Simulation summary

Within PBEsol with a finer k-mesh on r2SCAN+rVV10 geometries, the TiN/o-Hf0.5Zr0.5O2/TiN stack in short circuit ((001)-oriented Pca2_1 film, Ti-terminated (111) electrodes) (8 cation layers thick, ordered alloy, rock-salt TiN strained to match the film, abrupt interfaces, single domain, polarization referenced to cubic fluorite, 1/2 extra H per outermost cation at the top interface, polarization pointing toward that interface) (remark: the same calculation in HSE06 missed its lab check) is found to have an electron Schottky barrier height with polarization pointing away from the interface of 0.82 eV, an electron SBH at the interface on the head side of the polarization vector of 1.28 eV, a p-type Schottky barrier with polarisation pointing away from the interface of 3.24 eV and a hole injection barrier at the electrode to which the polarization points of 2.78 eV.